Within HSE06 ΔSCF on r2SCAN+rVV10 geometries, a surface Al atom (bonded to F and 3 O, and to N of the adsorbate; 1.5 Å below the adsorbate-free surface's top heavy atom) beside intact adsorbed SiMe3(NMe2) on a-Al2O3 (7.2 F/nm²) (adsorbed at a surface density of 0.90 × 10¹⁴ per cm²) (remark: its lab check passed, but had no case like this; one small patch, and a learned potential made the glass; the surface is metastable, as it has a lower form; a bond of the surface opens) is found to have an Al 2p3/2 binding energy shift relative to the substrate peak of 0.53 eV.